DFT results

[r²SCAN] Al7As2Sb5 (R3m), +2% uniaxial strain along [11-20]: volume = 27.8 Å³ per atom
[HSE] Zr2ZnAl (Pmmm): density of states within about 0.2 eV of the Fermi level = 0.575 states/eV per atom, mean Fermi velocity = 3.545 10⁵ m/s
[GGA-PBEsol] ScZr2Al (I4/mmm): elastic Debye temperature = 359.7 K
[r²SCAN] Nb3Cu (Pm-3n): Poisson's ratio (Hill average) = 0.330, longitudinal speed of sound in a polycrystal = 5.592 km/s, transverse speed of sound in a polycrystal = 2.820 km/s, elastic Debye temperature = 369.1 K
[HSE06+D3] Mg2Al2S2Se3 (P-3m1): volume = 22.0 Å³ per atom
[GGA-PBEsol] KRhF6 (R-3), at 15 GPa (remark: without LO-TO splitting): highest zone-center phonon = 674 cm⁻¹
[r²SCAN] Zn3SeS2 (Cc): highest zone-centre vibration of the computed cell = 326.2 cm⁻¹
[GGA-PBEsol] MgLu3Y2 (P4/mmm): density of states within about 0.2 eV of the Fermi level = 1.328 states/eV per atom, shear modulus (Hill average) = 25.92 GPa, Young's modulus (Hill average) = 64.98 GPa, elastic constant C11 = 79.95 GPa, elastic constant C12 = 16.80 GPa, elastic constant C13 = 35.99 GPa
[SevenNet-l3i5 (machine-learned potential)] GaAl2N2P (P3m1): shear modulus (Hill average) = 42.95 GPa, Young's modulus (Hill average) = 113.7 GPa, elastic constant C11 = 163.3 GPa, elastic constant C12 = 70.74 GPa, elastic constant C13 = 70.26 GPa, elastic constant C33 = 227.8 GPa
[r²SCAN-L] Zr3Zn (Pm-3n): formation energy = -0.11 eV per atom
[PET-OMAD-S (machine-learned potential)] Be6TeO5 (P31m) (remark: doubtful: the cell and its end members may not have kept one structure): energy of mixing from BeO and BeTe in the P63mc structure = 383.2 meV/atom
[GGA-PBEsol] CsZnSbCl6 (P312): shear modulus (Hill average) = 5.25 GPa, Young's modulus (Hill average) = 14.25 GPa, elastic constant C11 = 28.27 GPa, elastic constant C12 = 17.56 GPa, elastic constant C13 = 11.42 GPa
[r²SCAN+SOC] WRuAl2 (Amm2), on the lattice of WRuIr2: density of states within about 0.2 eV of the Fermi level = 0.680 states/eV per atom
[HSE] Sc2RuPt (P4/mmm), +3% biaxial strain in the (100) plane (remark: without LO-TO splitting): highest zone-center phonon = 318 cm⁻¹
[DFT-LDA] Y6ZnHg3In2 (I4mm) (remark: doubtful: it includes the strain energy of another functional's geometry): energy of mixing from Y3Zn2In and Y3Hg2In in the P4/mmm structure = 5.015 meV/atom
[r²SCAN] ZnSiPSb (Cc), -1.5% biaxial strain in the (001) plane (remark: without LO-TO splitting): highest zone-center phonon = 465 cm⁻¹